First-principles data

Crystal & Space group & Functional & Result \\
\hline
HgGa2S2 & P-3m1 & r2SCAN+rVV10 & ρ 6.04 g/cm^3; decomposition energy (negative if stable) 7 meV atom⁻¹; atomization energy per atom 3.20 eV atom⁻¹; DOS at the Fermi level 0.06 per eV per atom \\
CoNi3B2 & Fmm2 & r2SCAN & maximum on-site magnetic moment 1.38 μB; magnetization 0.00 T; magnitude of the spin polarization at the Fermi level 0.00 %; E(lowest non-FM order) − E(FM) -28 meV per magnetic atom \\